The recoil ejection of SiCl3 from the surface of HCl-modified Si(100) (6.8 HCl nm⁻² added to the bare p(2×2) buckled-dimer surface) (SiCl₃ group with 1 Si–Si back-bond and its Si at 1.03 Å below the outermost atom, launched as a whole along the outward normal, 1.18 nm² surface cell, T = 0 K) was studied in r2SCAN molecular dynamics (remark: not checked against measurements), where its outward translational energy of desorbed SiCl₃ (estimated, 4.343 eV recoil) equals 0.03 eV.